Simulation summary

Within LAK + Landauer transport, P at the Σ7 (321)[-111] symmetric tilt grain boundary in bcc Mo (substituting for Mo, 2.69 solute atoms per nm²) (remark: the same calculation in r2SCAN missed its lab check on pure metals' clean boundaries; the solute changed the boundary's structure; may not be converged) is found to have a change in specific resistance relative to the clean grain boundary of 0.334 fΩ m², a specific resistance of 1.14 fΩ m², an electron reflection coefficient R (mean) of 56.5 % and an area-normalised Landauer conductance, G/A of 0.4979 ×10¹⁵ S/m². A Ga atom (bonded to 5 O; 3.48 Å from the defect) at an O vacancy (charge +2; the missing O was bonded to 1 In and 2 Ga; nearest metals Ga at 1.7 Å, Ga at 1.9 Å, In at 2.2 Å, In at 3.2 Å and Ga at 3.5 Å) in a-InGaO (In:Ga = 1:2) was studied in HSE06 on r2SCAN geometries (remark: such values missed their lab check; a learned potential made the glass; the sign means little, as η is near 1), where its ⁷¹Ga quadrupolar coupling constant C_Q equals -8.2 MHz.